Simulation summary

Task: estimate the r2SCAN with semicore states result for an O atom (bonded to 3 In and 1 Ga at 1.86 to 2.29 Å) in low-density a-InGaZnO4 (ρ = 5.53 g/cm³) (sample 1, generated by quenching, no defect introduced) (remark: such values missed their lab check; a learned potential made the glass).
Answer: quadrupole coupling C_Q of ¹⁷O -2.59 MHz

Q: What does r2SCAN give for an O atom (bonded to 3 In and 1 Zn; 3.48 Å from the defect) at an O vacancy (charge +2; the missing O was bonded to 2 In and 1 Ga; nearest metals In at 2.2 Å, Ga at 2.9 Å, Zn at 3.2 Å, In at 3.4 Å and Ga at 3.8 Å) in amorphous InGaZnO_x (In/Ga/Zn molar ratio 2/1/1) (remark: such values missed their lab check; a learned potential made the glass)?
A: The quadrupole coupling C_Q of ¹⁷O is 2.10 MHz and the field-gradient asymmetry η is 0.84.